Simulation summary

At the r²SCAN level, Na3H2F (space group I4/mmm) shows a ρ_calc of 1.905 g/cc, a mean nearest-neighbor separation of 2.333 Å, a lattice parameter a of 3.330 Å, a unit cell dimension c of 14.14 Å and an average of the 6 shortest interatomic distances from the Na site of 2.356 Å. At the rVV10 level, TiSn3Te4S4 (space group P2/m, no. 10) shows a ρ_calc of 5.219 g/cc, a mean nearest-neighbor separation of 2.708 Å, a lattice parameter a of 6.357 Å, a b of 3.708 Å, a unit cell dimension c of 14.08 Å and a β (conventional cell) of 91.87 deg. According to r²SCAN, Sn5Si2C (space group P3m1, no. 156) has a ρ_calc of 5.243 g/cc, a mean nearest-neighbor separation of 2.414 Å, a lattice parameter a of 4.172 Å, a unit cell dimension c of 13.91 Å and an average of the 4 shortest interatomic distances from the Sn site of 2.664 Å. At the r²SCAN level, HfV2Al4 (space group I4/mmm) shows a ρ_calc of 5.926 g/cc, a mean nearest-neighbor separation of 2.595 Å, a lattice parameter a of 6.538 Å, a unit cell dimension c of 5.091 Å and an average of the 9 shortest interatomic distances from the Al site of 2.683 Å.